Calculations on the aqueous conversion of [Co(C2O4)(OH)(H2O)3]⁻ (octahedral, quartet, ligand bound by 2 carboxyl O) to [Co(C2O4)(OH)(H2O)]⁻ (tetrahedral, quartet, ligand bound by 2 carboxyl O) (balanced by liquid water; ligand, in any protonation state: oxalate) with r2SCAN-D4/SMD//B3LYP-D4 with no outer waters (remark: not checked against measurements) yield a standard Gibbs energy change (ΔG°, 25 °C) of 11.2 kJ/mol.

With rev-vdW-DF2, we obtain for Y adatom on a free-standing 1H-TaS2 monolayer containing a single top-layer S vacancy (adsorption site on approach from below) a Bader charge on the Y atom of 1.74 e, a m_Hirshfeld(Y) of 0.00 μB, a M_tot of 0 μB, a minimum Y–S separation of 2.46 Å and a minimum Y–Ta separation of 3.46 Å.

With transition-state theory on optB88-vdW//r2SCAN+rVV10, we obtain for tetrakis(dimethylamido)hafnium adsorbed on a full inhibitor layer of trimethoxy(propyl)silane (bound by Si(nPr)(OMe)3 + H* → SiC5H13O2* + CH4O; 2.0 per nm²) on amorphous TiO2 with 4.1 OH per nm² (1.46 nm² cell, gas at 10 Pa) (remark: not checked against measurements; one patch of a glass that a learned potential made; with estimated vibrations) a log10 θ_mol,eq (fractional, non-reactive) at 250 °C of -4.3.

Calculations on the reaction O-[C3H9Si]* + Hf(NMe2)4 → O-Hf(NMe2)3* + [C3H9Si]NMe2 (Hf(NMe2)4 = tetrakis(dimethylamido)hafnium) at a full inhibitor layer of (dimethylamino)trimethylsilane (bound by SiMe3(NMe2) + H* → SiC3H9* + C2H7N; 2.5 per nm²), less one molecule per cell, on OH-terminated amorphous HfO2 (6.7 OH nm⁻²) (cell footprint 1.19 nm², gas pressure set to 10 Pa) with transition-state theory on optB88-vdW//r2SCAN+rVV10 (remark: not checked against measurements; from a constrained structure, not a true saddle; one patch of a glass that a learned potential made; other bonds change too; with estimated vibrations) yield a log10 of the net rate per site in s⁻¹ at 150 °C, ignoring competing reactions of -12.6, a log10 of the net rate per site in s⁻¹ at 250 °C, ignoring competing reactions of -11.6 and a log10 of the net rate per site in s⁻¹ at 350 °C, ignoring competing reactions of -10.9.

With ωB97M-V//PBE0-D3(BJ), we obtain for the gas-phase reaction Ti(OEt)4 + NH3 → Ti(NH2)(OEt)3 + EtOH (remark: not checked against measurements) a reaction enthalpy at 298 K of 67.5 kJ/mol, a reaction free energy at 298 K and 1 bar of 60 kJ/mol, a reaction free energy at 500 K and 1 bar of 51 kJ/mol and a reaction free energy at 700 K and 1 bar of 41 kJ/mol.

With rev-vdW-DF2, we obtain for thiophene adsorbed on bare Ru(0001) (molecular adsorbate, areal density 0.99 nm⁻²) (remark: the same calculation in r2SCAN+rVV10 missed its lab check; at best metastable, as a reacted form is lower in r2SCAN+rVV10) an adsorption energy, defined as E(adsorbate/surface) − E(surface) − E(free adsorbate) of -2.68 eV.

With r2SCAN meta-GGA, we obtain for an In atom (neighbours O at 2.09, 2.11, 2.17, 2.18 and 2.24 Å; nearest metal Ga at 3.10 Å; 2.15 Å from the defect) at an O vacancy (charge +1; the missing O was bonded to 1 In and 2 Ga; nearest metals Ga at 1.8 Å, Ga at 2.0 Å, In at 2.1 Å, Ga at 3.6 Å and Ga at 3.6 Å) in amorphous In-Ga-O with In:Ga = 1:5 (remark: a learned potential made the glass; this form is never the stable one in HSE06) a s-projected atomic spin population (PAW sphere) of 0.017 electrons, a p-projected spin density integrated over the atomic PAW sphere of 0.015 electrons and a d component of the site-projected spin magnetisation (PAW sphere) of 0.008 electrons.

Calculations on monoclinic ZrO2 (P21/c) (epitaxially strained to the (101) plane of the polar phase at -2% biaxial strain, in its own lowest-energy orientation) with DFT-LDA (remark: not checked against measurements; the monoclinic phase is strongly distorted) yield a one third of the trace of the static dielectric tensor at fixed strain of 25.3, a static permittivity normal to the film (at fixed strain, with its long axis at about 45° to the film's normal, its twofold axis in the film's plane and the normal within its acute angle) of 23.7, a one third of the trace of the optical dielectric tensor of 5.30, an ε_min^S (static, smallest principal value) of 17.8, an ε2^S (static, ε1^S ≤ ε2^S ≤ ε3^S, principal values) of 23.2 and a largest principal static dielectric constant at fixed strain of 35.0.

With DD-PBE0 on HSE06 geometries, we obtain for N replacing O (N_{O}) in rutile SnO2 (spin-1/2 center with charge 0 and roughly C_2v symmetry) an integrated spin density summed over all N sites of 0.94 electrons, an integrated spin density summed over all O sites of 0.08 electrons and an integrated spin density summed over all Sn sites of -0.02 electrons.

With HSE06 on r2SCAN geometries, we obtain for an In atom (bonded to 5 O at 2.09 to 2.21 Å) in low-density a-InGaZnO4 model with ρ = 5.53 g·cm⁻³ (defect-free, melt-quenched sample 7) (remark: such values missed their lab check, which had only other elements; a learned potential made the glass) a ¹¹⁵In quadrupolar coupling constant C_Q of -134 MHz.

Calculations on the reaction Al(CH2CHCH2)(N(CH3)2)* → Al(N(CH3)2)* + CH2CHCH2* on Al/Rh-terminated RhAl(110) with optB88-vdW//rev-vdW-DF2 (remark: this method puts whole depositions too far uphill) yield an energy change of the surface reaction, each species adsorbed on its own of -0.06 eV.

Calculations on the gas-phase reaction MoF6 + C6H5OH → Mo(OC6H5)F5 + HF (second reactant: a molecular model of a phenolic hydroxyl; surface modeled: an oxidised carbon mask, or a resist) with ωB97M-V//ωB97X-D3(BJ) yield a κ_Eckart (highest TS, 100 °C) of 1.1, a κ_Eckart (highest TS, 200 °C) of 1.1, a κ_Eckart (highest TS, 300 °C) of 1 and a κ_Eckart (highest TS, 400 °C) of 1.